DFT results

With DFT (r2SCAN), we obtain for a Zn atom (neighbours O at 1.87, 1.90 and 1.94 Å; nearest metal Ga at 3.12 Å; 3.5 Å from the defect) at interstitial H (charge +1; as a hydroxyl; nearest metals Zn at 2.5 Å, In at 2.7 Å, Ga at 3.2 Å, Ga at 3.4 Å and Zn at 3.5 Å) in low-density non-crystalline InGaZnO4 (mass density 5.24 g/cm³) (remark: such values missed their lab check; a learned potential made the glass) a C_Q(⁶⁷Zn) of 50.8 MHz and an asymmetry ηQ of the quadrupole coupling tensor of 0.17.